Simulation summary

YMnSi [P4/nmm, no. 129]
functional: r2SCAN
magnetization M: 0.00 μB/atom

Mg3FeInN4 [P3m1]
functional: r2SCAN
magnetization M: 0.00 μB/atom

CoTcO3 [R-3]
functional: r2SCAN
magnetization M: 0.00 μB/atom

Ba3Zn2O5 [Cmce, no. 64]
functional: r2SCAN
magnetization M: 0.00 μB/atom

Sm2MoMn3Si4 [P-4m2]
functional: r2SCAN
remark: 4f moments left out
magnetization M: 0.19 μB/atom

MnAl3Ge [Imm2, no. 44]
functional: r2SCAN
magnetization M: 0.03 μB/atom

Ba4YZnRuMoO12 [Pmmn]
functional: r²SCAN+U+rVV10
magnetization M: 0.00 μB/atom

LiMg2BiTe [I212121]
functional: r²SCAN+rVV10
magnetization M: 0.00 μB/atom

Ta(CN2)N [P4_2/m, no. 84]
functional: r²SCAN+rVV10
magnetization M: 0.00 μB/atom

MnZr3N5 [C2/m, no. 12]
functional: r2SCAN
remark: the magnetic order is undecided
magnetization M: 0.08 μB/atom

diantimony tetroxide (SbO2) [P-6m2, no. 187]
functional: r2SCAN
magnetization M: 0.00 μB/atom

TaO2(NO3) [Cmce, no. 64]
functional: r²SCAN+rVV10
magnetization M: 0.00 μB/atom

SrAcFe3O7 [P2_1, no. 4]
functional: r2SCAN
magnetization M: 0.00 μB/atom

aluminium fluoride (AlF3) [R3, no. 146]
functional: r2SCAN
magnetization M: 0.00 μB/atom

Co6RhPt [Fm-3m]
functional: r2SCAN
magnetization M: 1.66 μB/atom

GaNbTe3 [C2/m, no. 12]
functional: r²SCAN+rVV10
magnetization M: 0.00 μB/atom

Cu2MnSiO4 [I-42m]
functional: r²SCAN+U
remark: the magnetic order is undecided
magnetization M: 0.62 μB/atom

V8Cr4Ni3Si [Cmmm, no. 65]
functional: r2SCAN
magnetization M: 0.00 μB/atom

NiTiB6N6F6 [P-3, no. 147]
functional: r²SCAN+rVV10
remark: the magnetic order is undecided
magnetization M: 0.10 μB/atom

Ti2WO6 [P-1, no. 2]
functional: r²SCAN+U
magnetization M: 0.00 μB/atom

Mn6Cu3Ga [C2, no. 5]
functional: r2SCAN
magnetization M: 0.38 μB/atom

Na2CuO2 [C2/m, no. 12]
functional: r²SCAN+U
magnetization M: 0.00 μB/atom

tellurium trioxide (TeO3) [C2/c, no. 15]
functional: r2SCAN
magnetization M: 0.00 μB/atom

orthorhombic FeAlO3
functional: r²SCAN+U
magnetization M: 0.00 μB/atom
observed: saturation moment per atom 0.08 μB (orthorhombic, powder, approximate, spontaneous magnetization per Fe)

Al2MoO6 [P1, no. 1]
functional: r2SCAN
magnetization M: 0.00 μB/atom

CuGa2RhS5 [Cmcm]
functional: r²SCAN+rVV10
magnetization M: 0.07 μB/atom

Bi2PoTe2 [R-3m, no. 166]
functional: r²SCAN+rVV10
magnetization M: 0.00 μB/atom

Rb10MoAs14O2S2I2 [P1, no. 1]
functional: r2SCAN
magnetization M: 0.00 μB/atom

ZrZnBi2 [Pmmn, no. 59]
functional: r²SCAN+rVV10
magnetization M: 0.00 μB/atom

Cu2Hf2O5 [C2/c]
functional: r2SCAN
magnetization M: 0.00 μB/atom

SrTcO3 [Pnma]
functional: PBEsol
magnetization M: 0.00 μB/atom

Hf7Si [Pnma]
functional: r2SCAN
magnetization M: 0.00 μB/atom